Computed values

Task: estimate the r²SCAN result for tetragonal Co2Pd11In3S2 (space group I4/mmm, no. 139).
Answer: heat of formation -0.38 eV atom⁻¹